Computed values

Task: estimate the PBEsol result for a (110) film of Na2LiCoH6 (about 7 Å thick).
Answer: CBM depth below vacuum 2.77 eV

Task: estimate the r2SCAN+D3(BJ) result for a two-dimensional structure of AuPS$_{2}$ [Pm, monoclinic] (3 layers) (remark: doubtful).
Answer: CBM depth below vacuum 3.98 eV

Task: estimate the HSE06 result for the (100) surface of YInV2O8 [I-4m2] (7.0 Å film).
Answer: CBM depth below vacuum 4.17 eV

Task: estimate the SCAN+rVV10 result for a HgGeSe(100) slab [P2$_{1}$/m, monoclinic] (11.8 Å film).
Answer: CBM depth below vacuum 4.32 eV

Task: estimate the HSE06 result for the (110) surface of CdZnSSe [Pmn21] (14.0 Å film).
Answer: CBM depth below vacuum 3.95 eV

Q: What does HSE06 give for an ordered Cd$_{0.8}$Zn$_{0.2}$S$_{0.8}$Te$_{0.2}$(100) slab [Imm2, orthorhombic] (8.3 Å film)?
A: The CBM depth below vacuum is 3.82 eV.

Q: What does PBEsol give for a CsTlTe(11$\bar{2}$0) slab [P3m1, trigonal] (12.4 Å film)?
A: The CBM depth below vacuum is 2.71 eV.

Q: What does HISS give for an ordered InP$_{0.5}$As$_{0.25}$Sb$_{0.25}$(11$\bar{2}$0) slab [P3m1, trigonal] (10.7 Å film)?
A: The CBM depth below vacuum is 3.79 eV.

Task: estimate the r2SCAN result for the (001) surface of SnGe5 [P21/m] (10.1 Å film, hydrogen-capped).
Answer: CBM depth below vacuum 4.27 eV

Task: estimate the TASK result for a two-dimensional structure of Sr$_{2}$TeBr$_{2}$ [R$\bar{3}$m, rhombohedral] (1 layer).
Answer: CBM depth below vacuum 1.75 eV

Q: What does r2SCAN+SOC give for the (010) surface of CdZnO2 [Cmc21] (12.6 Å film)?
A: The CBM depth below vacuum is 5.08 eV.

Task: estimate the r2SCAN+D3(BJ)-ATM result for a KCuO$_{2}$(100) slab [Cmcm, orthorhombic] (6.7 Å film).
Answer: CBM depth below vacuum 3.63 eV